Compound  Case  Method  Remark  Result
O vacancy near the interface of amorphous Al2O3 on the (001) surface of bixbyite In2O3  4.7 Å into the bixbyite In2O3 from interface 1, at a site bonded to 4 In  HSE06 hybrid DFT  one site in one model; this method missed its lab check  isotropic In-115 hyperfine coupling of the atom with the most spin (charge state +1) 781.1 MHz
V_O + H near the interface of a-Al2O3 on a-InGaZnO4  within non-crystalline Al2O3, 0.4 Å from interface no. 2  HSE06 hybrid DFT  one site in one model; the passivant doesn't stay bonded at the defect; this method missed its lab check  isotropic In-115 hyperfine coupling of the atom with the most spin (charge state +2) 7685.3 MHz
an O vacancy near the interface of amorphous HfO2 on amorphous InGa3Zn2O8  2.6 Å into the amorphous InGa3Zn2O8 from interface 2, at a site bonded to 1 Ga + 1 In + 1 Zn  HSE06 hybrid DFT  one site in one model; this method missed its lab check  isotropic In-115 hyperfine coupling of the atom with the most spin (charge state +1) 2035.1 MHz
an O vacancy with added 2 H near the interface of amorphous Al2O3 on amorphous InGaZn4O7  0.2 Å into the amorphous InGaZn4O7 from interface 2  HSE06 hybrid DFT  one site in one model; this method missed its lab check  isotropic In-115 hyperfine coupling of the atom with the most spin (charge state +1) 4951.7 MHz
an O vacancy near the interface of amorphous Al2O3 on amorphous In3GaZn2O8  3.9 Å into the amorphous In3GaZn2O8 from interface 1, at a site bonded to 1 Ga + 2 In + 1 Zn  HSE06 hybrid DFT  one site in one model; a charge may be bound only by the small cell; this method missed its lab check  isotropic In-115 hyperfine coupling of the atom with the most spin (charge state +1) 4239.9 MHz
V_O + H near the interface of a-HfO2 on a-InGaZnO4  within non-crystalline InGaZnO4, 1.0 Å from interface no. 1  HSE06 hybrid DFT  one site in one model; this method missed its lab check  isotropic In-115 hyperfine coupling of the atom with the most spin (charge state 0) 6782.5 MHz
interstitial H near the interface of amorphous SiO2 on amorphous InGaZnO4 (model 2)  1.5 Å into the amorphous SiO2 from interface 1, bonded to 1 O at charge +1, bonded to 1 O at charge -1  HSE06 hybrid DFT  one site in one model; the H stays a proton, with its electrons on the stack's own atoms; this method missed its lab check  isotropic In-115 hyperfine coupling of the atom with the most spin (charge state 0) 10260.6 MHz